DFT results

Task: estimate the DFT-LDA result for W2Ta2C3Si (space group C2/m, no. 12) (remark: doubtful: it includes the strain energy of another functional's geometry).
Answer: E_f -0.06 eV per atom

Task: estimate the DFT (PBEsol) result for Pb substituting for Sn (next to 3 Si and 1 Sn) in Sn5Ge7Si4 (space group P3m1) (1 in 15).
Answer: energy of substitution 0.66 eV

Task: estimate the optB86b-vdW result for a Cs_Ba center in cubic perovskite NbBaO3 (space group Pm-3m, no. 221) (1 in 8) (remark: doubtful: it includes the strain energy of another functional's geometry).
Answer: energy of substitution 1.88 eV

Q: What does DFT (PBEsol) give for the (100) facet of AlNi7 (space group I4/mmm, no. 139) (8.7 Å film)?
A: The workfunction is 4.94 eV.

Q: What does HSE12s give for the (100) facet of orthorhombic IrV (8.6 Å film)?
A: The calculated band gap E_g is 0.00 eV.

Q: What does r2SCAN meta-GGA give for a neutral Ga vacancy in GaP (space group R-3m) (28-atom cell, P-rich)?
A: The formation energy E_f is 2.52 eV.

Q: What does DFT (PBEsol) give for GaCu2AgS4 (space group Pmn2_1, no. 31)?
A: The average volume per atom is 18.8 Å³/atom.

Task: estimate the WC result for the (110) facet of Ga2CuRu (space group P4/mmm, no. 123) (4.4 Å film).
Answer: density of states N(E) averaged over approximately E_F ± 0.2 eV 0.605 states/eV per atom

Task: estimate the r2SCAN meta-GGA result for a neutral v_V center in NiVSrAs2 (space group I-4m2, no. 119) (25-atom cell).
Answer: density of states N(E) averaged over approximately E_F ± 0.4 eV 0.489 states/eV per atom, degree of spin polarisation around E_F 4.17 %, net μ_spin per cell 3.584 μB and largest local magnetic moment (spin contribution) 1.185 μB

Task: estimate the r²SCAN+D3(BJ) result for a neutral H vacancy (site 1 of 4) in KH8N3 (space group C2221) (48-atom cell).
Answer: calculated max. energy gap near E_F 1.595 eV and calculated occupied-unoccupied gap 1.595 eV

Task: estimate the HSE06 hybrid DFT result for chalcopyrite CdGeP2.
Answer: calculated max. energy gap near E_F 1.704 eV and calculated occupied-unoccupied gap 1.704 eV
In experiments on it, the band gap is 1.8 eV.

Q: What does PET-MAD-S 1.6 (machine-learned potential) give for GaInBSb3 (space group Imm2, no. 44)?
A: The lowest zone-center optical phonon frequency (negative if imaginary) is 47.02 cm^-1.